Simulation summary

Sn4CuAg2Ni (space group #12)
functional: AM05
remark: doubtful: it includes the strain energy of another functional's geometry
heat of formation: -0.09 eV/atom

Au2SrGeS2Se2 (space group #18), ordering with P21212 symmetry, 54% of pairs unlike
functional: SevenNet-0 (machine-learned potential)
bulk modulus B: 14 GPa

InZn4Cu5 (space group #123), uniaxial strain ∥ [110]: -0.8%
functional: PBEsol
V/N: 13.1 A^3/atom

HfRh5 (space group Cmmm), -1.5% biaxial strain in the (100) plane
functional: MS-PBEl
calculated band gap: 0.00 eV